Computed values

Task: estimate the r²SCAN+rVV10 result for a free-standing (110) slab of polar orthorhombic (Pca21) ZrO2 with 4 cation layers (c as the polar axis, unpassivated) (remark: this method missed its lab check).
Answer: relative change in interlayer spacing from the bulk value for cation layers 1 and 2 (layer 1 at the surface, mean of the two faces) -22.8 % and relative change in interlayer spacing from the bulk value for cation layers 2 and 3 (layer 1 at the surface, mean of the two faces) 16.0 %

Q: What does r²SCAN+rVV10 give for a t-HfO2 (101) slab in vacuum (P42/nmc, 8 cation layers) (indexed with a = 3.6 Å, b = 3.6 Å, c = 5.2 Å, slab cell relaxed in plane, per-area values normalized to the as-cut area, no adsorbates) (remark: this method missed its lab check; the film left that phase as it relaxed, and what it became depends on the search)?
A: The relative change in interlayer spacing from the bulk value for cation layers 1 and 2 (layer 1 at the surface, mean of the two faces) is 18.3 %, the relative change in interlayer spacing from the bulk value for cation layers 2 and 3 (layer 1 at the surface, mean of the two faces) is 18.9 %, the relative change in interlayer spacing from the bulk value for cation layers 3 and 4 (layer 1 at the surface, mean of the two faces) is 19.2 % and the relative change in interlayer spacing from the bulk value for cation layers 4 and 5 (layer 1 at the surface, mean of the two faces) is 19.3 %.

Q: What does r²SCAN+rVV10 give for a free-standing (001) slab of polar orthorhombic (Pca21) Hf0.5Zr0.5O2 with 6 cation layers (P ∥ c, alternating Hf/Zr planes, 1 × (OH⁻ on the P+ face, H⁺ on the P− face) adsorbed per 26 Å²) (remark: not checked against measurements)?
A: The percent change in the distance between cation planes 1 and 2 with respect to the bulk (counting from the positively polarized surface) is -4.0 %, the percent change in the distance between cation planes 2 and 3 with respect to the bulk (counting from the positively polarized surface) is -0.5 %, the percent change in the distance between cation planes 3 and 4 with respect to the bulk (counting from the positively polarized surface) is -0.5 %, the percent change in the distance between cation planes 4 and 5 with respect to the bulk (counting from the positively polarized surface) is 0.4 % and the percent change in the distance between cation planes 5 and 6 with respect to the bulk (counting from the positively polarized surface) is -1.3 %.